Simulation summary

hybrid DFT (HSE06) predicts that Ag2CuBa3O6 [No. 12] has a N(E) within ~0.4 eV of E_F of 0.126 states/eV per atom and a mixing enthalpy with respect to P4/mmm BaCuO2 and P4/mmm BaAgO2 of -19.25 meV per atom.

r2SCAN-L gives ordered Cd0.75Hg0.25SbAs [No. 160] a N(E) within ~0.4 eV of E_F of 0.384 states/eV per atom.